Computed values

Calculations on a Ga atom (bonded to 4 O; 3.38 Å from the defect) at an O vacancy holding one H (charge -1; as H on metal; the missing O was bonded to 1 In and 2 Ga; nearest metals Ga at 1.7 Å, Ga at 1.8 Å, In at 2.5 Å, Ga at 3.4 Å and Zn at 3.4 Å) in InGaZnO₄ (amorphous, quench rate = 270 K/ps) with HSE06 on r²SCAN geometries (remark: such values missed their lab check; a learned potential made the glass; metals trap two of the electrons, and in HSE06 such forms are almost never as stable as charge +1; includes a lasting rearrangement of the glass) yield a ⁷¹Ga C_Q of 13.1 MHz.